Calculated properties

O-deficient orthorhombic Pca2_1 Hf0.5Zr0.5O2 with uncompensated vacancies on 3.12% of the O sites, (111) film at -2% biaxial strain, one quasi-random Hf16Zr16O62 cell, single domain, axis 1 the long one and 3 along the polarization as counted from fluorite / PBEsol (remark: not checked against measurements) / stress-form piezoelectric constant (e33) -2.27 C/m² / stress-form piezoelectric constant (e31) -1.10 C/m² / stress-form piezoelectric constant (e32) -1.63 C/m² / stress-form piezoelectric constant (e15) -0.16 C/m² / stress-form piezoelectric constant (e24) 0.75 C/m²
Y,Ga-codoped polar orthorhombic (Pca2_1) ZrO2 with Y on 6.25% and Ga on 6.25% of the cation sites and compensating vacancies on 3.12% of the O sites, stress-free, one quasi-random Zr28Y2Ga2O62 cell, single domain, axis 1 the long one and 3 along the polarization as counted from fluorite / r2SCAN (remark: not checked against measurements; the polar phase is strongly distorted; functionals disagree widely) / stress-form piezoelectric constant (e33) -1.71 C/m²
wurtzite-structure AlN containing 16.7 at.% lithium and 16.7 at.% tantalum relative to total cations, stress-free, one quasi-random Al32Li8Ta8N48 cell, single domain / r2SCAN (remark: not checked against measurements; functionals disagree widely) / stress-form piezoelectric constant (e33) 3.31 C/m²
polar o-HfO2 with 6.25% of the cations replaced by Gd and 1.56% of the O sites left vacant as compensation, (111) film at -3% biaxial strain, one quasi-random Hf30Gd2O63 cell, single domain, axis 1 the long one and 3 along the polarization as counted from fluorite / r2SCAN (remark: not checked against measurements) / stress-form piezoelectric constant (e33) -1.78 C/m² / stress-form piezoelectric constant (e31) -1.00 C/m² / stress-form piezoelectric constant (e32) -1.59 C/m² / stress-form piezoelectric constant (e15) -0.16 C/m² / stress-form piezoelectric constant (e24) 0.78 C/m²
Ca,Ta-codoped polar orthorhombic ZrO2 (Pca2₁) with 3.12% Ca and 6.25% Ta on the cation sites, stress-free, one quasi-random Zr29Ta2CaO64 cell, single domain, axis 1 the long one and 3 along the polarization as counted from fluorite / HSE06 (remark: not checked against measurements) / stress-form piezoelectric constant (e33) -1.38 C/m² / stress-form piezoelectric constant (e31) -2.15 C/m² / stress-form piezoelectric constant (e32) -1.77 C/m² / stress-form piezoelectric constant (e15) -0.32 C/m² / stress-form piezoelectric constant (e24) 0.67 C/m²
polar o-HfO2 with 9.38% of the cations replaced by Be and 4.69% of the O sites left vacant as compensation, stress-free, one quasi-random Hf29Be3O61 cell, single domain, axis 1 the long one and 3 along the polarization as counted from fluorite / r2SCAN+rVV10 (remark: not checked against measurements; the polar phase is strongly distorted; a more distorted form of the stress-free polar phase is lower) / stress-form piezoelectric constant (e33) -0.71 C/m² / stress-form piezoelectric constant (e31) -0.65 C/m² / stress-form piezoelectric constant (e32) -0.88 C/m² / stress-form piezoelectric constant (e15) 0.03 C/m² / stress-form piezoelectric constant (e24) 0.59 C/m²
wz-GaN with a cation-site Sc concentration of 25%, (0001) film at 0% biaxial strain, one quasi-random Ga36Sc12N48 cell, single domain / PBEsol (remark: not checked against measurements) / stress-form piezoelectric constant (e33) 1.48 C/m² / stress-form piezoelectric constant (e31) -0.51 C/m² / stress-form piezoelectric constant (e15) -0.26 C/m² / clamped-film piezoelectric coefficient e31,f -1.18 C/m²
Ga,Nb-codoped polar orthorhombic Hf0.5Zr0.5O2 (Pca2₁) with 12.5% Ga and 12.5% Nb on the cation sites, stress-free, one quasi-random Hf12Zr12Ga4Nb4O64 cell, single domain, axis 1 the long one and 3 along the polarization as counted from fluorite / PBEsol (remark: not checked against measurements; functionals disagree widely) / stress-form piezoelectric constant (e33) -1.92 C/m²
wurtzite-structure Al0.67Sc0.33N containing 2.08 at.% magnesium and 2.08 at.% titanium relative to total cations, stress-free, one quasi-random Al30Sc16TiMgN48 cell, single domain / r2SCAN+rVV10 (remark: not checked against measurements) / stress-form piezoelectric constant (e33) 2.64 C/m² / stress-form piezoelectric constant (e31) -0.73 C/m² / stress-form piezoelectric constant (e15) -0.23 C/m² / clamped-film piezoelectric coefficient e31,f -2.52 C/m²
polar o-ZrO2 with 6.25% of the cations replaced by Er and 1.56% of the O sites left vacant as compensation, (001) film at 0% biaxial strain, one quasi-random Zr30Er2O63 cell, single domain, axis 1 the long one and 3 along the polarization as counted from fluorite / r2SCAN (remark: not checked against measurements) / stress-form piezoelectric constant (e33) -1.28 C/m² / stress-form piezoelectric constant (e31) -1.50 C/m² / stress-form piezoelectric constant (e32) -1.73 C/m² / stress-form piezoelectric constant (e15) -0.22 C/m² / stress-form piezoelectric constant (e24) 0.71 C/m²
Gd/F co-substituted polar orthorhombic Hf0.5Zr0.5O2, Gd at 3.12% of the cation sublattice and F at 1.56% of the anion sublattice, stress-free, one quasi-random Zr16Hf15GdO63F cell, single domain, axis 1 the long one and 3 along the polarization as counted from fluorite / r2SCAN (remark: not checked against measurements) / stress-form piezoelectric constant (e33) -1.38 C/m² / stress-form piezoelectric constant (e31) -1.86 C/m² / stress-form piezoelectric constant (e32) -1.65 C/m² / stress-form piezoelectric constant (e15) -0.30 C/m² / stress-form piezoelectric constant (e24) 0.68 C/m²
Al-doped wurtzite Zn0.67Mg0.33O with Al on 8.33% of cation sites and charge-compensating vacancies on 4.17% of cation sites, stress-free, one quasi-random Zn26Mg16Al4O48 cell, single domain / HSE06 (remark: not checked against measurements) / stress-form piezoelectric constant (e33) 1.52 C/m² / stress-form piezoelectric constant (e31) -0.56 C/m² / stress-form piezoelectric constant (e15) -0.41 C/m² / clamped-film piezoelectric coefficient e31,f -1.44 C/m²
wz-GaN with a cation-site Gd concentration of 16.7%, (0001) film at +3% biaxial strain, one quasi-random Ga40Gd8N48 cell, single domain / PBEsol (remark: not checked against measurements) / stress-form piezoelectric constant (e33) 1.77 C/m² / stress-form piezoelectric constant (e31) -0.33 C/m² / stress-form piezoelectric constant (e15) -0.15 C/m² / clamped-film piezoelectric coefficient e31,f -1.03 C/m²
wurtzite AlN with Ca on 8.33% of the cation sites and Si on 8.33% of the cation sites, stress-free, one quasi-random Al40Ca4Si4N48 cell, single domain / PBEsol (remark: not checked against measurements) / stress-form piezoelectric constant (e33) 1.59 C/m² / stress-form piezoelectric constant (e31) -0.56 C/m² / stress-form piezoelectric constant (e15) -0.39 C/m² / clamped-film piezoelectric coefficient e31,f -1.13 C/m²
wz-ZnO with a cation-site Cd concentration of 25%, (0001) film at +1% biaxial strain, one quasi-random Zn36Cd12O48 cell, single domain / LDA (remark: not checked against measurements; the gap is narrow, which makes responses unsure) / stress-form piezoelectric constant (e33) 1.58 C/m² / stress-form piezoelectric constant (e31) -0.62 C/m² / stress-form piezoelectric constant (e15) -0.51 C/m² / clamped-film piezoelectric coefficient e31,f -1.62 C/m²
polar o-Hf0.5Zr0.5O2 with 6.25% of the cations replaced by Pb and 3.12% of the O sites left vacant as compensation, stress-free, one quasi-random Hf15Zr15Pb2O62 cell, single domain, axis 1 the long one and 3 along the polarization as counted from fluorite / PBEsol (remark: not checked against measurements) / stress-form piezoelectric constant (e33) -1.29 C/m² / stress-form piezoelectric constant (e31) -1.54 C/m² / stress-form piezoelectric constant (e32) -1.71 C/m² / stress-form piezoelectric constant (e15) -0.22 C/m² / stress-form piezoelectric constant (e24) 0.65 C/m²
w-Al0.75Sc0.25N:(Hf,C) with Hf substituting 4.17% of cations and C substituting 4.17% of anions, stress-free, one quasi-random Al34Sc12Hf2C2N46 cell, single domain / r2SCAN+rVV10 (remark: not checked against measurements) / stress-form piezoelectric constant (e33) 2.53 C/m² / stress-form piezoelectric constant (e31) -0.77 C/m² / stress-form piezoelectric constant (e15) -0.23 C/m² / clamped-film piezoelectric coefficient e31,f -2.22 C/m²
polar o-ZrO2 with 6.25% of the cations replaced by Y and 1.56% of the O sites left vacant as compensation, (111) film at +1% biaxial strain, one quasi-random Zr30Y2O63 cell, single domain, axis 1 the long one and 3 along the polarization as counted from fluorite / PBEsol (remark: not checked against measurements) / stress-form piezoelectric constant (e33) -1.21 C/m² / stress-form piezoelectric constant (e31) -1.39 C/m² / stress-form piezoelectric constant (e32) -1.67 C/m² / stress-form piezoelectric constant (e15) -0.22 C/m² / stress-form piezoelectric constant (e24) 0.78 C/m²
polar orthorhombic (Pca21) HfO2 with Gd on 12.5% of the cation sites, Ti on 6.25% of the cation sites and compensating vacancies on 3.12% of the O sites, stress-free, one quasi-random Hf26Gd4Ti2O62 cell, single domain, axis 1 the long one and 3 along the polarization as counted from fluorite / r2SCAN (remark: not checked against measurements; the polar phase is strongly distorted) / stress-form piezoelectric constant (e33) -0.63 C/m² / stress-form piezoelectric constant (e31) -0.82 C/m² / stress-form piezoelectric constant (e32) -0.60 C/m² / stress-form piezoelectric constant (e15) 0.01 C/m² / stress-form piezoelectric constant (e24) 0.66 C/m²
polar o-HfO2 with 6.25% of the cations replaced by Cd and 3.12% of the O sites left vacant as compensation, stress-free, one quasi-random Hf30Cd2O62 cell, single domain, axis 1 the long one and 3 along the polarization as counted from fluorite / HSE06 (remark: not checked against measurements) / stress-form piezoelectric constant (e33) -1.00 C/m² / stress-form piezoelectric constant (e31) -1.46 C/m² / stress-form piezoelectric constant (e32) -1.32 C/m² / stress-form piezoelectric constant (e15) -0.22 C/m² / stress-form piezoelectric constant (e24) 0.43 C/m²
Al,Sc-codoped polar orthorhombic (Pca2_1) ZrO2 with Al on 3.12% and Sc on 3.12% of the cation sites and compensating vacancies on 1.56% of the O sites, stress-free, one quasi-random Zr30AlScO63 cell, single domain, axis 1 the long one and 3 along the polarization as counted from fluorite / r2SCAN+rVV10 (remark: not checked against measurements) / stress-form piezoelectric constant (e33) -1.66 C/m² / stress-form piezoelectric constant (e31) -1.73 C/m² / stress-form piezoelectric constant (e32) -1.86 C/m² / stress-form piezoelectric constant (e15) -0.34 C/m² / stress-form piezoelectric constant (e24) 0.76 C/m²
wurtzite GaN with La on 25% of the cation sites, stress-free, one quasi-random Ga36La12N48 cell, single domain / HSE06 (remark: not checked against measurements) / stress-form piezoelectric constant (e33) 0.97 C/m² / stress-form piezoelectric constant (e31) -0.66 C/m² / stress-form piezoelectric constant (e15) -0.48 C/m² / clamped-film piezoelectric coefficient e31,f -1.05 C/m²
Hf0.5Zr0.5O2:Ge (Pca2₁, Ge on 6.25% of cation sites), (111) film at -2% biaxial strain, one quasi-random Hf15Zr15Ge2O64 cell, single domain, axis 1 the long one and 3 along the polarization as counted from fluorite / r2SCAN+rVV10 (remark: not checked against measurements) / stress-form piezoelectric constant (e33) -2.47 C/m² / stress-form piezoelectric constant (e31) -2.39 C/m² / stress-form piezoelectric constant (e32) -2.41 C/m² / stress-form piezoelectric constant (e15) -0.38 C/m² / stress-form piezoelectric constant (e24) 0.96 C/m²
O-deficient orthorhombic Pca2_1 HfO2 with uncompensated vacancies on 3.12% of the O sites, (001) film at 0% biaxial strain, Hf32O62 cell, single domain, axis 1 the long one and 3 along the polarization as counted from fluorite / PBEsol (remark: not checked against measurements) / stress-form piezoelectric constant (e33) -1.59 C/m² / stress-form piezoelectric constant (e31) -1.37 C/m² / stress-form piezoelectric constant (e32) -1.37 C/m² / stress-form piezoelectric constant (e15) -0.18 C/m² / stress-form piezoelectric constant (e24) 0.70 C/m²